Simulation summary

crystal & case & method & remark & lowest-formation-energy charge state at the VBM of orthorhombic HfO2 [e] & stable charge state with the Fermi level at the CBM of orthorhombic HfO2 [e] \\
\hline
interstitial hydrogen close to the interface of o-HfO2(100) with amorphous SiO2 & at a depth of 3.5 Å inside orthorhombic HfO2 measured from interface 1, with 1 O bond(s) in the +1 charge state and 3 Hf bond(s) in the -1 charge state & HSE06 hybrid DFT & one site in one model; shallow levels aren't counted & 1 & -1 \\